Simulation summary

crystal; case; functional; remark; result
Mn/1H-TaS2 monolayer with one upper-face S monovacancy (one Mn atom, no substrate); at the transition state for crossing the sheet; rev-vdW-DF2; -; sheet deformation energy 2.11 eV
4H-SiC(0001) with each outermost Si atom capped by a single OH; reaction OH* + aniline → NHPh* + H2O, 0.98 nm² supercell, gas pressure 10 Pa; transition-state theory on r2SCAN+rVV10; "not checked against measurements; on the hexagonally stacked one of this polytype's two terraces; with estimated vibrations"; "Arrhenius activation energy for product desorption into the gas phase at 250 °C 0.51 eV; log10 of the frequency factor for desorption of the gaseous product in s⁻¹ at 250 °C 16.5; log10 of the first-order rate constant for desorption of the gaseous product in s⁻¹ at 250 °C 11.6"
the reaction Mo((CH3)3CN)2(N(CH3)2)2* → Mo((CH3)3CN)2(N(CH3)2)* + N(CH3)2* on Mo(110) precovered with 4.6 NH per nm²; 1.75 nm² cell; optB88-vdW//rev-vdW-DF2; the same calculation in rev-vdW-DF2 missed its lab check on clean surfaces' barriers; "activation barrier relative to the adsorbed reactant 0.34 eV; ETS relative to the gas-phase reactant -3.23 eV; change in transition-state energy from the clean surface, with both energies relative to the gas 0.78 eV"
gaseous InI2⁻; anion of: indium diiodide; ωB97M-V//ωB97X-D3(BJ); -; ground-state 2S + 1 value 1